Crystal; System; Functional; Remark; Result
Al(N(CH₃)₂)F₂ on the Al/Co-terminated CoAl(110) surface; -; rev-vdW-DF2; -; "shortest bond from adsorbate Al to surface Co 2.36 Å; shortest bond from adsorbate Al to surface Al 2.80 Å; shortest bond from adsorbate N to surface Al 2.04 Å; shortest bond from adsorbate F to surface Al 1.95 Å; Al-N bond length within the adsorbate 1.95 Å; C-N bond length within the adsorbate 1.48 Å"
AlHMe2 adsorbed on bare Co(0001); coverage 1.19 per nm², reacted: split into AlCH3 (on Co), H (on Co) and CH3 (on Co), 1 Al-H and 1 Al-C bonds opened; rev-vdW-DF2; -; shortest bond from adsorbate Al to surface Co 2.40 Å
AlEt3 adsorbed on bare CoSi2(111), ending in a Si-Co-Si trilayer; undissociated, 0.91 molecules/nm²; r²SCAN+rVV10; at best metastable, as a reacted form is lower in r2SCAN+rVV10; "shortest bond from adsorbate Al to surface Co 2.57 Å; shortest bond from adsorbate Al to surface Si 2.56 Å; shortest bond from adsorbate C to surface Co 2.17 Å; largest change in Al-C bond length on adsorption 0.319 Å; largest change in C-H bond length on adsorption 0.018 Å"